When Sr2RhCu (R3m) is calculated with r2SCAN+rVV10, the orbital-resolved DOS at E_F for Sr 4d (eV⁻¹ per Sr atom) is 0.43, the orbital-resolved DOS at E_F for Rh 4d (eV⁻¹ per Rh atom) is 0.69 and the orbital-resolved DOS at E_F for Cu 3d (eV⁻¹ per Cu atom) is 0.35.
When Sc2Rh5CuB2 (P4/mbm) is calculated with DFT-r2SCAN, the orbital-resolved DOS at E_F for Sc 3d (eV⁻¹ per Sc atom) is 0.36, the orbital-resolved DOS at E_F for Rh 4d (eV⁻¹ per Rh atom) is 0.56, the orbital-resolved DOS at E_F for Cu 3d (eV⁻¹ per Cu atom) is 0.29 and the orbital-resolved DOS at E_F for B 2p (eV⁻¹ per B atom) is 0.23.
We ran DFT-r2SCAN on the La-Co-Cu compound LaCo2Cu (R3m) and found that its orbital-resolved DOS at E_F for La 5d (eV⁻¹ per La atom) is 0.66, its orbital-resolved DOS at E_F for La 4f (eV⁻¹ per La atom) is 0.074, its orbital-resolved DOS at E_F for Co 3d (eV⁻¹ per Co atom) is 0.58 and its orbital-resolved DOS at E_F for Cu 3d (eV⁻¹ per Cu atom) is 0.13.
When the Fe-Rh-Pt compound Fe2RhPt2 (C2/m) is calculated with DFT-r2SCAN, the orbital-resolved DOS at E_F for Fe 3d (eV⁻¹ per Fe atom) is 0.67, the orbital-resolved DOS at E_F for Rh 4d (eV⁻¹ per Rh atom) is 0.57 and the orbital-resolved DOS at E_F for Pt 5d (eV⁻¹ per Pt atom) is 0.28.
We ran DFT-r2SCAN on the Ca-Hf-Zn compound CaHfZn2 (P4/mmm) and found that its orbital-resolved DOS at E_F for Ca 3d (eV⁻¹ per Ca atom) is 0.39, its orbital-resolved DOS at E_F for Hf 5d (eV⁻¹ per Hf atom) is 0.64 and its orbital-resolved DOS at E_F for Zn 3d (eV⁻¹ per Zn atom) is 0.009.
We ran DFT-r2SCAN on Sc2Co2Si (scandium cobalt silicide) (Immm) and found that its orbital-resolved DOS at E_F for Sc 3d (eV⁻¹ per Sc atom) is 0.50, its orbital-resolved DOS at E_F for Co 3d (eV⁻¹ per Co atom) is 0.47 and its orbital-resolved DOS at E_F for Si 3p (eV⁻¹ per Si atom) is 0.25.
When Ni3Rh3S8 (nickel rhodium sulfide) (R-3m) is calculated with DFT-r2SCAN, the orbital-resolved DOS at E_F for Ni 3d (eV⁻¹ per Ni atom) is 0.76, the orbital-resolved DOS at E_F for Rh 4d (eV⁻¹ per Rh atom) is 0.40 and the orbital-resolved DOS at E_F for S 3p (eV⁻¹ per S atom) is 0.39.
When the Mg-Ag-Ga compound Mg2Ag12Ga7 (P-3) is calculated with DFT-r2SCAN, the orbital-resolved DOS at E_F for Ag 4d (eV⁻¹ per Ag atom) is 0.067, the orbital-resolved DOS at E_F for Ga 4s (eV⁻¹ per Ga atom) is 0.095 and the orbital-resolved DOS at E_F for Ga 4p (eV⁻¹ per Ga atom) is 0.51.
When Cu(O2)F (C222_1) is calculated with r2SCAN+rVV10, the orbital-resolved DOS at E_F for Cu 3d (eV⁻¹ per Cu atom) is 0.16, the orbital-resolved DOS at E_F for O 2p (eV⁻¹ per O atom) is 0.14 and the orbital-resolved DOS at E_F for F 2p (eV⁻¹ per F atom) is 0.020.
When the Mg-Zr-Rh-Ga compound MgZrRhGa (F-43m) is calculated with DFT-r2SCAN, the orbital-resolved DOS at E_F for Zr 4d (eV⁻¹ per Zr atom) is 1.06, the orbital-resolved DOS at E_F for Rh 4d (eV⁻¹ per Rh atom) is 0.58, the orbital-resolved DOS at E_F for Ga 4s (eV⁻¹ per Ga atom) is 0.042 and the orbital-resolved DOS at E_F for Ga 4p (eV⁻¹ per Ga atom) is 0.23.
When the Co-Ir-Ga compound Co3IrGa4 (I4/mmm) is calculated with DFT-r2SCAN, the orbital-resolved DOS at E_F for Co 3d (eV⁻¹ per Co atom) is 0.42, the orbital-resolved DOS at E_F for Ir 5d (eV⁻¹ per Ir atom) is 0.30, the orbital-resolved DOS at E_F for Ga 4s (eV⁻¹ per Ga atom) is 0.013 and the orbital-resolved DOS at E_F for Ga 4p (eV⁻¹ per Ga atom) is 0.11.
We ran DFT-r2SCAN on NiMn2Te4 (nickel manganese telluride) (C2/m) and found that its orbital-resolved DOS at E_F for Ni 3d (eV⁻¹ per Ni atom) is 0.36, its orbital-resolved DOS at E_F for Mn 3d (eV⁻¹ per Mn atom) is 0.16, its orbital-resolved DOS at E_F for Te 5s (eV⁻¹ per Te atom) is 0.011 and its orbital-resolved DOS at E_F for Te 5p (eV⁻¹ per Te atom) is 0.40.
We ran DFT-r2SCAN on TiWN2 (titanium tungsten nitride) (P4/mmm) and found that its orbital-resolved DOS at E_F for Ti 3d (eV⁻¹ per Ti atom) is 0.72, its orbital-resolved DOS at E_F for W 5d (eV⁻¹ per W atom) is 0.94 and its orbital-resolved DOS at E_F for N 2p (eV⁻¹ per N atom) is 0.14.
We ran DFT-r2SCAN on SrY2Ge2 (strontium yttrium germanide) (P4/mbm) and found that its orbital-resolved DOS at E_F for Y 4d (eV⁻¹ per Y atom) is 0.48, its orbital-resolved DOS at E_F for Sr 4d (eV⁻¹ per Sr atom) is 0.32, its orbital-resolved DOS at E_F for Ge 4s (eV⁻¹ per Ge atom) is 0.011 and its orbital-resolved DOS at E_F for Ge 4p (eV⁻¹ per Ge atom) is 0.13.
When the Sc-Ti-In compound Sc3TiIn4 (P4/mmm) is calculated with DFT-r2SCAN, the orbital-resolved DOS at E_F for Sc 3d (eV⁻¹ per Sc atom) is 0.68, the orbital-resolved DOS at E_F for Ti 3d (eV⁻¹ per Ti atom) is 0.82, the orbital-resolved DOS at E_F for In 5s (eV⁻¹ per In atom) is 0.018 and the orbital-resolved DOS at E_F for In 5p (eV⁻¹ per In atom) is 0.13.
We ran DFT-r2SCAN on Ca3Ni7B2 (calcium nickel boride) (R-3m) and found that its orbital-resolved DOS at E_F for Ca 3d (eV⁻¹ per Ca atom) is 0.13, its orbital-resolved DOS at E_F for Ni 3d (eV⁻¹ per Ni atom) is 0.17 and its orbital-resolved DOS at E_F for B 2p (eV⁻¹ per B atom) is 0.18.